r2SCAN+rVV10 predicts that a suspended 6-cation-layer-thick TiO2 membrane cut parallel to the (101) plane of anatase (I41/amd) (2×1 cell, bare faces, 1 magnesium in place of titanium and 1 oxygen vacancy per 39 Å² cell, dopants in the middle layers) (remark: not checked against measurements) has an average change in bond vectors upon doping, cation layer 1 counted inward from the surface, mean over both sides of 0.01 angstrom, an average change in bond vectors upon doping, cation layer 2 counted inward from the surface, mean over both sides of 0.05 angstrom and an average change in bond vectors upon doping, cation layer 3 counted inward from the surface, mean over both sides of 0.30 angstrom.

r2SCAN+rVV10 predicts that a substrate-free HfO2 film with a thickness of 6 cation layers, cut parallel to the (001) plane of the polar Pca21 crystal (c polar, 52 Å² 1×2 cell, 2 × (OH⁻ on the P+ surface, H⁺ on the P− surface), 2 Lu replacing Hf in the outermost cation layer at P−, 1 oxygen vacancy per cell) (remark: not checked against measurements) has a mean doping-induced bond-vector change in cation layer 1 from the positive polar face of 0.00 angstrom, a mean doping-induced bond-vector change in cation layer 2 from the positive polar face of 0.01 angstrom, a mean doping-induced bond-vector change in cation layer 3 from the positive polar face of 0.02 angstrom, a mean doping-induced bond-vector change in cation layer 4 from the positive polar face of 0.06 angstrom, a mean doping-induced bond-vector change in cation layer 5 from the positive polar face of 0.24 angstrom and a mean doping-induced bond-vector change in cation layer 6 from the positive polar face of 0.79 angstrom.

r2SCAN+rVV10 gives a substrate-free ZrO2 film with a thickness of 6 cation layers, cut parallel to the (100) plane of the polar Pca21 crystal (1×2 surface supercell, polar axis c, bare, 1 Sn on the Zr sublattice per 51 Å² cell, dopants in the middle layers) (remark: not checked against measurements; the doped film is only metastable) an average change in bond vectors upon doping, cation layer 1 counted inward from the surface, mean over both sides of 0.04 angstrom, an average change in bond vectors upon doping, cation layer 2 counted inward from the surface, mean over both sides of 0.06 angstrom and an average change in bond vectors upon doping, cation layer 3 counted inward from the surface, mean over both sides of 0.09 angstrom.

r2SCAN+rVV10 gives a substrate-free Hf0.5Zr0.5O2 film with a thickness of 6 cation layers, cut parallel to the (001) plane of the polar Pca21 crystal (c as polar axis, alternating Hf and Zr planes, 1×2 cell, positive face terminated by 2 OH⁻ and negative face by 2 H⁺, 2 Nd for Hf with 1 O vacancy per cell of 53 Å², dopants in the mid-slab layers) (remark: not checked against measurements; the doped film is only metastable) a mean doping-induced bond-vector change in cation layer 1 from the positive polar face of 0.04 angstrom, a mean doping-induced bond-vector change in cation layer 2 from the positive polar face of 0.06 angstrom, a mean doping-induced bond-vector change in cation layer 3 from the positive polar face of 0.20 angstrom, a mean doping-induced bond-vector change in cation layer 4 from the positive polar face of 0.42 angstrom, a mean doping-induced bond-vector change in cation layer 5 from the positive polar face of 0.52 angstrom and a mean doping-induced bond-vector change in cation layer 6 from the positive polar face of 0.49 angstrom.

r2SCAN+rVV10 predicts that an unsupported (-111) nanosheet comprising 6 cationic layers of m-HfO2 (P21/c) (unpassivated, 44 Å² cell containing 2 In_Hf and 1 oxygen vacancy, dopants in the first cation layer at the surface) (remark: not checked against measurements) has a mean change on doping in the bond vectors of cation layer 1, counted from the face near the dopants of 0.40 angstrom, a mean change on doping in the bond vectors of cation layer 2, counted from the face near the dopants of 0.07 angstrom, a mean change on doping in the bond vectors of cation layer 3, counted from the face near the dopants of 0.02 angstrom, a mean change on doping in the bond vectors of cation layer 4, counted from the face near the dopants of 0.01 angstrom, a mean change on doping in the bond vectors of cation layer 5, counted from the face near the dopants of 0.01 angstrom and a mean change on doping in the bond vectors of cation layer 6, counted from the face near the dopants of 0.01 angstrom.

r2SCAN+rVV10 predicts that a substrate-free ZrO2 film with a thickness of 6 cation layers, cut parallel to the (001) plane of the polar Pca21 crystal (polar axis ∥ c, 1×2 cell (53 Å²), per cell: 2 OH⁻ added on the (+) face, as many H⁺ on the (−) face, 1 mid-film Zr replaced by Sr, 1 O vacancy) (remark: not checked against measurements) has a mean doping-induced bond-vector change in cation layer 1 from the positive polar face of 0.03 angstrom, a mean doping-induced bond-vector change in cation layer 2 from the positive polar face of 0.05 angstrom, a mean doping-induced bond-vector change in cation layer 3 from the positive polar face of 0.19 angstrom, a mean doping-induced bond-vector change in cation layer 4 from the positive polar face of 0.40 angstrom, a mean doping-induced bond-vector change in cation layer 5 from the positive polar face of 0.52 angstrom and a mean doping-induced bond-vector change in cation layer 6 from the positive polar face of 0.48 angstrom.

r2SCAN+rVV10 predicts that an unsupported (001) nanosheet comprising 6 cationic layers of m-ZrO2 (P21/c) (2x1 cell, bare film, In-doped at 2 Zr sites with 1 O vacancy, cell area 54 Å², dopants in the 2nd cation layer) (remark: not checked against measurements) has a mean change on doping in the bond vectors of cation layer 1, counted from the face near the dopants of 0.44 angstrom, a mean change on doping in the bond vectors of cation layer 2, counted from the face near the dopants of 0.37 angstrom, a mean change on doping in the bond vectors of cation layer 3, counted from the face near the dopants of 0.08 angstrom, a mean change on doping in the bond vectors of cation layer 4, counted from the face near the dopants of 0.03 angstrom, a mean change on doping in the bond vectors of cation layer 5, counted from the face near the dopants of 0.02 angstrom and a mean change on doping in the bond vectors of cation layer 6, counted from the face near the dopants of 0.01 angstrom.

r2SCAN+rVV10 predicts that a free-standing (001) film of 6 cation layers cut from monoclinic (P21/c) ZrO2 (2×1 cell, bare, doped with 1 Al for Zr and 1 F for O per 54 Å² cell, dopants in the outermost cation layer) (remark: not checked against measurements) has a mean change on doping in the bond vectors of cation layer 1, counted from the face near the dopants of 0.51 angstrom, a mean change on doping in the bond vectors of cation layer 2, counted from the face near the dopants of 0.22 angstrom, a mean change on doping in the bond vectors of cation layer 3, counted from the face near the dopants of 0.05 angstrom, a mean change on doping in the bond vectors of cation layer 4, counted from the face near the dopants of 0.02 angstrom, a mean change on doping in the bond vectors of cation layer 5, counted from the face near the dopants of 0.01 angstrom and a mean change on doping in the bond vectors of cation layer 6, counted from the face near the dopants of 0.01 angstrom.

r2SCAN+rVV10 gives a free-standing (-111) film of 6 cation layers cut from monoclinic (P21/c) HfO2 (bare, doped with 1 N for O and 1 F for O per 44 Å² cell, dopants in the outermost cation layer) (remark: not checked against measurements) a mean change on doping in the bond vectors of cation layer 1, counted from the face near the dopants of 0.14 angstrom, a mean change on doping in the bond vectors of cation layer 2, counted from the face near the dopants of 0.04 angstrom, a mean change on doping in the bond vectors of cation layer 3, counted from the face near the dopants of 0.01 angstrom, a mean change on doping in the bond vectors of cation layer 4, counted from the face near the dopants of 0.00 angstrom, a mean change on doping in the bond vectors of cation layer 5, counted from the face near the dopants of 0.00 angstrom and a mean change on doping in the bond vectors of cation layer 6, counted from the face near the dopants of 0.00 angstrom.

r2SCAN+rVV10 gives a free-standing (101) film of 6 cation layers cut from tetragonal (P42/nmc) ZrO2 (indexed on a 3.6 × 3.6 × 5.2 Å cell, with 2 H2O taken up on each face, doped with 1 La for Zr and 1 interstitial H per 45 Å² cell, dopants in the outermost cation layer) (remark: not checked against measurements; includes a lasting rearrangement of the host) a mean change on doping in the bond vectors of cation layer 1, counted from the face near the dopants of 0.39 angstrom, a mean change on doping in the bond vectors of cation layer 2, counted from the face near the dopants of 0.13 angstrom, a mean change on doping in the bond vectors of cation layer 3, counted from the face near the dopants of 0.05 angstrom, a mean change on doping in the bond vectors of cation layer 4, counted from the face near the dopants of 0.02 angstrom, a mean change on doping in the bond vectors of cation layer 5, counted from the face near the dopants of 0.01 angstrom and a mean change on doping in the bond vectors of cation layer 6, counted from the face near the dopants of 0.01 angstrom.

r2SCAN+rVV10 predicts that a free-standing (111) film of 6 cation layers cut from monoclinic (P21/c) Hf0.5Zr0.5O2 (Hf and Zr in alternate planes, bare, doped with 1 Ti for Hf per 49 Å² cell, dopants in the middle layers) (remark: not checked against measurements) has an average change in bond vectors upon doping, cation layer 1 counted inward from the surface, mean over both sides of 0.01 angstrom, an average change in bond vectors upon doping, cation layer 2 counted inward from the surface, mean over both sides of 0.03 angstrom and an average change in bond vectors upon doping, cation layer 3 counted inward from the surface, mean over both sides of 0.05 angstrom.

r2SCAN+rVV10 gives an unsupported (-111) nanosheet comprising 6 cationic layers of m-HfO2 (P21/c) (unpassivated slab, 1 substitutional Nb at Hf and 1 substitutional N at O per 44 Å² in-plane cell, dopants in the second cation plane from the surface) (remark: not checked against measurements) a mean change on doping in the bond vectors of cation layer 1, counted from the face near the dopants of 0.07 angstrom, a mean change on doping in the bond vectors of cation layer 2, counted from the face near the dopants of 0.09 angstrom, a mean change on doping in the bond vectors of cation layer 3, counted from the face near the dopants of 0.04 angstrom, a mean change on doping in the bond vectors of cation layer 4, counted from the face near the dopants of 0.02 angstrom, a mean change on doping in the bond vectors of cation layer 5, counted from the face near the dopants of 0.01 angstrom and a mean change on doping in the bond vectors of cation layer 6, counted from the face near the dopants of 0.00 angstrom.